| Crystal | Space group | System | observed | Theory | Result |
|---|---|---|---|---|---|
| MoTa | Cmmm | - | - | DFT (LDA) | volume 16.0 Å³/atom |
| Zr₂HfO₆ | C2 | under uniaxial strain of +2.4% in the [100] direction, other dimensions fixed | - | DFT-PBE | mean electron mass 0.64 m_e |
| ordered W₀.₅Mo₀.₅N | Pmm2 | +4.5% biaxial strain in (010), no Poisson relaxation | - | DFT-PBE | density of states at the Fermi level 0.624 states/eV per atom; mean Fermi velocity 4.500 10⁵ m/s; energy relative to the unstrained cell 90.10 meV/atom; mean in-plane stress, positive in tension 28.18 GPa |
| gallium mononitride (GaN) | P6̄m2 | - | GaN (hexagonal, P63mc): bulk modulus = 188 GPa | rev-vdW-DF2 | bulk modulus 88 GPa |